crystal	case	theory	remark	enthalpy at 298 K relative to the separated reactants [kJ/mol]
pre-reactive complex for the oxidative addition reaction Co(CO)₃ + H₂O → CoH(OH)(CO)₃ in the gas phase	doublet	ωB97M-V//ωB97X-D3(BJ)	not checked against measurements	-24.9
product complex for Si(CH₃)₃(OCH₃) + Si(O)(OSiH₃)₃ → Si(CH₂)(CH₃)₂(OCH₃) + Si(OH)(OSiH₃)₃ in the gas phase	doublet; second reactant: a molecular model of a non-bridging oxygen, which is an Si-O radical; surface modeled: silica	ωB97M-V//ωB97X-D3(BJ)	not checked against measurements	-126.3
pre-reaction complex of the gas-phase insertion MoOCl₄ + SiF₂ → MoO(SiClF₂)Cl₃	singlet	PW6B95-D3(BJ)//ωB97X-D3(BJ)	not checked against measurements	-34.4
the product complex of the gas-phase ligand exchange Cu(acac)2 + AlH3 → CuH(acac) + AlH2(acac)	doublet; acac: acetylacetonate	PW6B95-D3(BJ)//ωB97X-D3(BJ)	not checked against measurements	-211.5
pre-reactive complex for the oxidative addition reaction Ni(PF₃)₃ + Si₂H₆ → Ni(SiH₃)₂(PF₃)₃ in the gas phase	singlet	r2SCAN-D4//ωB97X-D3(BJ)	not checked against measurements	-94.2
post-abstraction complex for MoF₅ + CH₃ → MoF₄ + CH₃F (gas phase)	triplet	PBE0-D3(BJ)//ωB97X-D3(BJ)	not checked against measurements	-121.8
pre-reactive complex for the oxidative addition reaction Co(CO)₃ + N₂H₄ → Co(NH₂)₂(CO)₃ in the gas phase	doublet	r2SCAN-D4//ωB97X-D3(BJ)	not checked against measurements	-96.5
the product complex of the gas-phase ligand exchange Ni(CH2CHCH2)Cp + SiH3N(CH3)2 → Ni(N(CH3)2)Cp + SiH3CH2CHCH2	singlet	r2SCAN-D4//ωB97X-D3(BJ)	not checked against measurements	48.8
reactant complex of the gas-phase reaction Si(CH3)3(NHSi(CH3)3) + Si(O)(OSiH3)2 → Si(CH3)3(NHSi(OSiH3)2(OSi(CH3)3))	singlet; second reactant: a molecular model of a silanone, which is an Si=O; surface modeled: silica	PBE0-D3(BJ)//ωB97X-D3(BJ)	not checked against measurements	-155.6
reactant complex of the gas-phase abstraction Ru(cymene)(tmm) + H → Ru(cyclo[C(C(CH3)2)CHCHC(CH3)CHCH])(tmm) + H2	doublet; cymene: p-cymene, tmm: trimethylenemethane	r2SCAN-D4//ωB97X-D3(BJ)	not checked against measurements	-0.7
intermediate of the gas-phase abstraction Ta(CH3)3Cl2 + SiH3 → Ta(CH3)3Cl + SiH3Cl	doublet, with both the old and the new bonds	ωB97M-V//ωB97X-D3(BJ)	not checked against measurements; strong spin-orbit coupling is left out	-24.8
product complex for H₂O + SiF(OSiH₃)₃ → HF + Si(OH)(OSiH₃)₃ in the gas phase	singlet; second reactant: a molecular model of a fluoride; surface modeled: silica	PBE0-D3(BJ)//ωB97X-D3(BJ)	not checked against measurements	7.1
an intermediate of the gas-phase protolysis IrF6 + HI → IrF5I + HF	quartet, whose only reacting bonds are the old Ir-F and the new H-F	r2SCAN-D4//ωB97X-D3(BJ)	not checked against measurements; strong spin-orbit coupling is left out	-5.7
reactant complex of the gas-phase reaction CoCp(CO) + C6H5OH → CoH(OC6H5)Cp(CO)	triplet; second reactant: a molecular model of a phenolic hydroxyl; surface modeled: an oxidised carbon mask, or a resist	PBE0-D3(BJ)//ωB97X-D3(BJ)	not checked against measurements	-24.9
pre-reaction complex of the gas-phase insertion MoO₂Br₂ + SiF₂ → MoO₂(SiBrF₂)Br	singlet	ωB97M-V//ωB97X-D3(BJ)	not checked against measurements	-21.1
the reactant complex of the gas-phase reaction HfI4 + SiH3NHSiH3 → Hf(N(SiH3)2)I3 + HI	singlet; second reactant: a molecular model of an imide bridge; surface modeled: silicon nitride	PBE0-D3(BJ)//ωB97X-D3(BJ)	not checked against measurements	-58.9
gas-phase reactant complex for MoO₂Br₂ + Si(OH)(CH₃)(OSiH₃)₂ → MoO(OSi(CH₃)(OSiH₃)₂)(OH)Br₂	singlet; second reactant: a molecular model of a silanol beside a methyl; surface modeled: a low-k organosilicate	ωB97M-V//ωB97X-D3(BJ)	not checked against measurements	-46.7
the reactant complex of the gas-phase abstraction Ga(CH3)3 + CH3 → Ga(CH2)(CH3)2 + CH4	doublet	PBE0-D3(BJ)//ωB97X-D3(BJ)	not checked against measurements	-19.3
product complex of the gas-phase ligand exchange Ru(Me-amd)2(CO)2 + BH3 → RuH(Me-amd)(CO)2 + BH2N(C(CH3)(NCH3))(CH3)	singlet; Me-amd: N,N'-dimethylacetamidinate	r2SCAN-D4//ωB97X-D3(BJ)	not checked against measurements	-302.7
product complex for the gas-phase ligand-exchange reaction TaBr₅ + Zn(C₂H₅)₂ → Ta(C₂H₅)Br₄ + Zn(C₂H₅)Br	singlet	r2SCAN-D4//ωB97X-D3(BJ)	not checked against measurements	-104.8
the product complex of the gas-phase ligand exchange SiHCl3 + Al(C2H5)3 → SiHCl2CH2CH3 + Al(C2H5)2Cl	singlet	PBE0-D3(BJ)//ωB97X-D3(BJ)	not checked against measurements	-149.3
the product complex of the gas-phase ligand exchange MoO2F2 + AlH(CH3)2 → MoH(O)2F + Al(CH3)2F	singlet	PBE0-D3(BJ)//ωB97X-D3(BJ)	not checked against measurements	-171.7
intermediate of the gas-phase ligand exchange Nb(N(CH3)2)5 + AlH3 → NbH(N(CH3)2)4 + AlH2(N(CH3)2)	singlet, with both the old and the new bonds	PW6B95-D3(BJ)//ωB97X-D3(BJ)	not checked against measurements	-157.6
reactant complex of the gas-phase ligand exchange Ru(Me-amd)2(CO)2 + SiH2Cl2 → Ru(Me-amd)Cl(CO)2 + SiH2ClN(C(CH3)(NCH3))(CH3)	singlet; Me-amd: N,N'-dimethylacetamidinate	PBE0-D3(BJ)//ωB97X-D3(BJ)	not checked against measurements	-45.2